Simulation summary

- the reaction Al(CH3)2(Cp)* → Al(CH3)(Cp)* + CH3* on Al-terminated D023-ZrAl3(110): harmonic transition-state theory on RPBE//rev-vdW-DF2 (remark: the saddle has no imaginary mode on a rigid slab) log10 of the forward rate coefficient in s⁻¹ at 200 °C 12.4, log10 of the forward rate coefficient in s⁻¹ at 300 °C 12.4, log10 of the forward rate coefficient in s⁻¹ at 400 °C 12.4, lg(k_rev/s⁻¹) at 300 °C, site-normalised, unit coverages 8.7, log10 of the reactive sticking coefficient at 300 °C -5.9
- reaction Ni(tmeda)Cl2* → Ni(CH3N(CH2)CH2CH2N(CH3)CH3)Cl2* + H* on Al/Ni-terminated NiAl(110) precovered with 21.9 Ni per nm², 1.64 nm² cell, tmeda: tetramethylethylenediamine: optB88-vdW//rev-vdW-DF2 (remark: the same calculation in rev-vdW-DF2 missed its lab check on clean surfaces' barriers; the program warned about an electronic state) TS energy vs. gas-phase reactant -1.95 eV, change in transition-state energy from the clean surface, with both energies relative to the gas -1.62 eV
- the reaction N2H4* → NH2NH* + H* on Ir(111) precovered with 1.9 (Cp) per nm², 1.61 nm² cell: harmonic transition-state theory on optB88-vdW//rev-vdW-DF2 (remark: the same calculation in rev-vdW-DF2 missed its lab check on clean surfaces' barriers; the layer has a lower arrangement that the search missed) log10 of the forward rate coefficient in s⁻¹ at 200 °C 4.3, log10 of the forward rate coefficient in s⁻¹ at 300 °C 5.6, log10 of the forward rate coefficient in s⁻¹ at 400 °C 6.5, lg(k_rev/s⁻¹) at 300 °C, site-normalised, unit coverages 4.7
- cubic molybdenum (Im-3m, no. 229), substitutional Cl-Cl pair on Mo sites, 108-site supercell, 2.78 Å apart on lattice sites 2.73 Å apart, no shared host neighbours: DFT-r2SCAN relaxation volume change ΔV_rel on pairing 2.7 Å3, largest shift in position of any host atom 0.11 Å, Cl QTAIM charge (lower of 2 unique values) -0.80 e, q_Bader(Cl), higher of 2 distinct values -0.75 e, closest Cl-Mo contact 2.42 Å, Cl displacement from the ideal lattice site (smaller of 2 distinct values) 0.61 Å
- intact Si-N bond near the Si3N4/Si interface on the (001) face, 1.8 Å into the amorphous Si3N4 from interface 1, total charge 0, reaction: among the atoms of Si-N + H2O, a step that breaks Si-N and O-H and forms Si-O and N-H: RPBE (remark: one path at one site in one model; a more direct path may be much lower; not checked against measurements) energy of the transition state with respect to the neutral site plus free H2O 2.09 eV
- Rh thermal ALD process [RhCl(PF3)2]2/N2H4 on Rh(100), doses: 10 Pa for 2 s then 100 Pa for 10 s, with 5 s purges: a mean-field microkinetic model on rev-vdW-DF2 (worse than guessing on published processes) (remark: this model missed its lab check; self-limited growth; not yet steady) net per-cycle Rh growth at 300 °C 1.5 atoms/nm²
- hexagonal Ti2AlC (P63/mmc, no. 194), bound N–vacancy pair, with the vacancy on the C site,: DFT-r2SCAN (remark: not checked against measurements) log₁₀(N_vac/N_host) for a trapped N fraction of 0.5 at T = 100 °C -54.7, log₁₀(N_vac/N_host) for a trapped N fraction of 0.5 at T = 400 °C -30.6, log₁₀(N_vac/N_host) for a trapped N fraction of 0.5 at T = 800 °C -19.4
- V_O near the Al2O3/In0.5Ga0.5As(110) interface, 2.3 Å into the amorphous Al2O3 from interface 1, the upper (110) face of In0.5Ga0.5As against Al2O3, total charge +1, reaction: H in the O vacancy → the vacancy + H on a nearby anion: DFT-r2SCAN (remark: one path at one site in one model; not checked against measurements) Ea,fwd 2.20 eV, activation energy of the reverse reaction 0.93 eV, energy difference between final and initial states, E_f − Ei 1.27 eV
- surface reaction SiCl2_ads → SiCl_ads + Cl_ads on tetragonal MoSi2(110) terminated by both Mo and Si atoms: harmonic transition-state theory on optB88-vdW//rev-vdW-DF2 (remark: the same calculation in rev-vdW-DF2 missed its lab check on barriers) log10 of the forward rate coefficient in s⁻¹ at 200 °C 11.5, log10 of the forward rate coefficient in s⁻¹ at 300 °C 11.7, log10 of the forward rate coefficient in s⁻¹ at 400 °C 11.9, lg(k_rev/s⁻¹) at 300 °C, site-normalised, unit coverages 8.3, log10 of the reactive sticking coefficient at 300 °C 0.0
- diamond-cubic germanium, pair made of a single vacancy and indium at a substitutional site (Vac_Ge–In_Ge), net spin moment: 1 μB for charge 0, 0 μB for charge -1: DFT-HSE06 (remark: it has rearranged away from the named sites; a lower electronic state was found; the spin is unsure; depends on the cell's size; such values missed their lab check) reorganization energy in charge state 0, from the optimized geometry of charge state -1 0.02 eV, Huang–Rhys factor S for relaxation in charge state 0 from the geometry of charge state -1 1.4, effective phonon energy ħΩ in charge state 0, along the 0/-1 configuration coordinate 16 meV, reorganization energy in charge state -1, from the optimized geometry of charge state 0 0.02 eV, Huang–Rhys factor S for relaxation in charge state -1 from the geometry of charge state 0 1.3, effective phonon energy ħΩ in charge state -1, along the 0/-1 configuration coordinate 17 meV
- hydroxylated monoclinic HfO2(-111), with 2.3 terminal OH and 2.3 bridging OH per nm², reaction O-H* + Mn(EtCp)2 → O-Mn(EtCp)* + EtCpH (first ligand exchange), 1.31 nm² cell: rev-vdW-DF2//r²SCAN+rVV10 (remark: not checked against measurements; a bond of the adsorbed molecule has already changed; the gas's spin state is unsure) binding energy before reaction (negative if bound) -1.20 eV
- polar orthorhombic (Pca21) ZrO2 with Ga on 12.5% of the cation sites and compensating vacancies on 3.12% of the O sites, (111) film with εxx = εyy = +2% in the film plane, one Zr28Ga4O62 SQS supercell, homogeneous reversal via space group Pbcm, O atoms traversing the cation planes: r²SCAN+rVV10 (remark: not checked against measurements; the polar phase is strongly distorted; includes an atom's hop to another site) polarization switching barrier 138.2 meV per formula unit, energy of the switched state relative to the initial state, with the dopant sites unchanged 11.4 meV per formula unit, half of the polarisation reversal 2P_s along the c-axis 82.8 μC/cm², out-of-plane component of the spontaneous polarization (Ps) 46.7 μC/cm²
- Ru(0001) clean surface, reaction AlHMe2 → AlMe2* + H* (dissociative adsorption), 1.01 nm² supercell: r²SCAN+rVV10 (remark: not checked against measurements; other bonds change too) reaction energy with the separated reactants as the zero of energy, to the product -3.68 eV
- amorphous Al2SiO5 network, reaction Si-O + HCl → Si-Cl + H-O of one molecule with one Si-O bond, one representative site, d(Si–O) = 1.63 Å, ∠Si–O–Si = 137°, attacked Si bound to 4 O, leaving O to 2 Si: r²SCAN+rVV10 (remark: not checked against measurements; a learned potential made the glass; other bonds change too; the search is unsure in glasses with a metal; includes a lasting rearrangement of the glass) reactant complex energy with respect to the isolated molecule and the empty glass 0.27 eV
- clean β-Ga2O3(010) surface, intact adsorbed iPrOH, θ = 0.73 nm⁻²: r²SCAN on r²SCAN+rVV10 geometries (remark: the surface is metastable, as it has a lower form) adsorbate-induced vacuum level shift relative to the adsorbate-free surface -0.72 eV
- cubic carborundum (F-43m, no. 216), Al_Si at the C core of the 90° Shockley partial dislocation, Burgers vector 1/6⟨112⟩, line along ⟨110⟩, glide plane (111), core structure: glide set, with the double-period reconstruction, one defect per 12.3 Å of line: HSE06 on r²SCAN geometries (remark: the same calculation in r2SCAN missed its lab check in Si) segregation energy to the dislocation with EF at VBM + 0.55 eV, sign chosen so that positive means attraction 0.51 eV, segregation energy to the dislocation with EF at VBM + 2.23 eV, sign chosen so that positive means attraction 0.51 eV
- (100)-oriented MgO with a clean surface, ligand transfer O* + SOBr2 → O-SOBr* + Br*, which hands Br to a top Mg atom (originally bonded to 5 O), 1.41 nm² supercell: transition-state theory on ωB97M-V//r²SCAN+rVV10 (remark: not checked against measurements; the ligand ends on another atom) base-10 logarithm of the forward rate constant in s⁻¹ at 150 °C, with the adsorbed state as the initial state 7.5, base-10 logarithm of the forward rate constant in s⁻¹ at 250 °C, with the adsorbed state as the initial state 8.4, base-10 logarithm of the forward rate constant in s⁻¹ at 350 °C, with the adsorbed state as the initial state 9.1
- hexagonal gallium mononitride, pair made of magnesium substituting for gallium and lithium substituting for gallium (Mg_Ga–Li_Ga), net spin moment: 2 μB for charge +1, 1 μB for charge 0: HISS (remark: the same atoms are lower as another defect; such values missed their lab check) 0 K emission peak width (FWHM) for capture of a CBM electron by the +1 charge state 0.54 eV
- YAG (yttrium aluminium garnet) (Ia-3d, no. 230), gold substituting for aluminum (Au_Al), at the 24d position, 4 × O at ⟨d⟩ = 1.77 Å: DFT-r2SCAN nearest-neighbour distance dNN of Au (neighbour: O), charge 0 1.92 Å, Au dopant offset from the lattice site at q = 0 0.75 Å, nearest-neighbour distance dNN of Au (neighbour: O), charge -1 1.97 Å, Au dopant offset from the lattice site at q = -1 0.57 Å, nearest-neighbour distance dNN of Au (neighbour: O), charge -2 1.99 Å, Au dopant offset from the lattice site at q = -2 0.60 Å
- H interstitial in amorphous In-Ga-Zn-O (In:Ga:Zn = 3:1:2): r²SCAN + transition-state theory (remark: a learned potential made the glass; the activation energy is too high, to judge by measurements) standard deviation over samples of the activation energy of the defect's diffusivity at charge +1, 100 to 400 °C 0.17 eV
- 5-atom Co cluster on the bare, p(2×2)-reconstructed Si(100) surface with buckled dimers: r²SCAN+rVV10 (remark: this method missed its lab check; reactions weren't searched for, so a lower one may exist) energy of the configuration with broken surface bonds relative to the lowest-energy intact one -1.42 eV
- amorphous SiO2 with 4.1 OH per nm², etch step (*O)2SiF(OH) + HF(g) + NH3(g) → (*O)2SiF2 + H2O(g) + NH3(g) (HF replacing OH, with NH3 as the proton's relay), at a site where one Si atom starts bonded to F at 1.59, O at 1.59, O at 1.61, O at 1.63 Å, 1.45 nm² cell: HSE06-D3(BJ)//r²SCAN+rVV10 (remark: r2SCAN+rVV10 missed its lab check on barriers; a higher saddle may lie on the way; a lower path may exist; one patch of a glass that a learned potential made; one site of one small amorphous model; the products lie above the transition state; the reference surface relaxed to a lower form; the saddle covers only a later part of the step; the surface is metastable, as it has a lower form) Ea from the adsorbed state 0.67 eV, transition state energy with respect to the separated reactants -0.82 eV, effective barrier including desorption, defined as the largest rise from any state to a later state 1.32 eV
- CoCp2 adsorbed on bare hexagonal La2O3(0001), coverage 0.83 per nm², intact: rev-vdW-DF2//r²SCAN+rVV10 (remark: not checked against measurements) E_ads (negative for stable adsorption) -0.62 eV
- ordered Hf0.5Zr0.5O2 (Pc, no. 7), pair made of interstitial hydrogen and scandium substituting for hafnium (H_i–Sc_Hf), net spin moment: 0 μB for charge 0, 1 μB for charge -1: DFT-r2SCAN (remark: one charge is never the lowest (negative U); one charge would lose its carrier to a band; the host also self-traps holes; such energies were too low in their lab check) Eem for hole capture at q = -1 (vertical, if radiative) 3.51 eV
- wurtzite aluminium nitride (P63mc, no. 186), ruthenium substituting for aluminum (Ru_Al), within the relaxation time approximation at 300 K, 1 × 10^20 defects per cm^3, each with charge -2 and 3 unpaired electrons, no scattering by free carriers: r²SCAN + T-matrix and Boltzmann transport (remark: this method missed its lab check on dopants that give free carriers; the defect's scattering is probably a little low; leaves out scattering by the defect's spin or reorientation) frequency up to which the spectral thermal conductivity integrates to 50% of κ_lat 4.8 THz, phonon mean free path ℓ at which the normalised accumulated κ is 50% 82 nm
- clean (100)-oriented TiN surface, F atom (in F5W; bonded to W) of the adsorbed product of the step WF6 → WF5* + F*, θ = 0.86 nm⁻²: r²SCAN ΔSCF on r²SCAN+rVV10 geometries (remark: not checked against measurements; the program warned about the relaxation's electronic state; the product may have lower forms) F 1s binding energy shift relative to F bonded to W in gas-phase WF6 (work function of the adsorbate-free surface added) -6.68 eV, F 1s BE shift, initial-state part (adsorbate-free surface WF added, reference: F bonded to W in gas-phase WF6) -4.09 eV, F 1s BE shift due to final-state effects, referenced to F bound to W in WF6 vapor (WF of the adsorbate-free surface added to the BE) -2.59 eV
- reaction Al(N(CH3)2)2(Cp)* → Al(N(CH3)2)(Cp)* + N(CH3)2* on Al/Cu-terminated θ-CuAl2(101): RPBE//rev-vdW-DF2 (remark: the surface itself rearranges) activation energy (Ea) relative to the adsorbed reactant state 0.31 eV
- reaction TaCpN* + H* → TaN* + CpH* on N-terminated ε-TaN(10-11): harmonic transition-state theory on RPBE//rev-vdW-DF2 (remark: the saddle is only one stage's, and another may be higher; DFT didn't follow the whole path) log10 of the forward rate constant in site⁻¹ s⁻¹ at 200 °C and unit coverages -19.6, log10 of the forward rate constant in site⁻¹ s⁻¹ at 300 °C and unit coverages -14.0, log10 of the forward rate constant in site⁻¹ s⁻¹ at 400 °C and unit coverages -10.0, lg(k_rev/s⁻¹) at 300 °C, site-normalised, unit coverages 2.0
- Zn2SnO4 (P4122) with Ta on 12.5% of the Sn sites (1.5×10²¹ cm⁻³), periodic array of neutral dopants, at the undoped r2SCAN lattice, no spin-orbit coupling: DFT-r2SCAN (remark: not checked against measurements) Fermi energy measured from the bottom of the conduction band for rigid filling of the undoped host bands with as many electrons 1.380 eV, density of states at the Fermi energy for a rigid-band model of the pristine host with equal electron density 2.2e+21 per eV per cm³
- aqueous-phase [WF2(OH)2(H2O)2], distorted octahedral, triplet: ωB97M-V/SMD//B3LYP-D4 with no outer waters lowest W–F WBI 0.55, maximum W–F Wiberg bond index 0.56, smallest Wiberg bond order among the W–OH bonds 0.80, W–OH Wiberg bond order (highest value) 0.87, smallest W–O(water) Wiberg bond index (WBI) 0.27, max. WBI(W–OH2) 0.33
- bare monoclinic ZrO2(-111), ordered monolayer of the carboxylic acid C7HF5O2 (R-COOH → RCOO* + H*, R = pentafluorophenyl, H* on a surface anion), 3.38 molecules per nm², 3 per cell: r²SCAN+rVV10 on rev-vdW-DF2 geometries (remark: not checked against measurements) energy change per molecule on reaction of the gas with the uncoated surface (negative if energy is released) -2.96 eV
- gas-phase dissociative ionization e⁻ + Hf(NHMe)(NMe2)3 → Hf(NMe2)3 + NHMe⁺ (rearranged) + 2 e⁻: B2GP-PLYP-D3(BJ)//ωB97X-D3(BJ) (remark: not checked against measurements) thermochemical threshold at 0 K 10.31 eV